Simulation summary

PBEsol ΔSCF on r2SCAN+rVV10 geometries run on Ge(111), with one H on each top Ge atom, O atom (in ClMoO2; bonded to Mo; one of 2 alike) of the adsorbed product of the step Ge-H* + MoO2Cl2 → Ge-MoO2Cl* + HCl, coverage 0.80 per nm² (remark: its lab check passed, but had no case like this; the product may have lower forms; less sure, as electrons probably drifted into a level that the hole pulls down) finished: EB(O 1s) (adsorbate-free surface E_vac = 0, calibrated to one experimental line) = 535.34 eV
BEEF-vdW on rev-vdW-DF2 geometries run on clean GaN(10-10) surface, ordered monolayer of the amine C8H19N (R-NH2 → RNH2*, R = octyl) (remark: this kind of calculation missed its lab check; at one density or more, protons moved, so the layer isn't quite the equation's product) finished: grafting density giving the lowest per-molecule energy (of 2.43, 3.04 and 4.06) = 3.04 molecules/nm²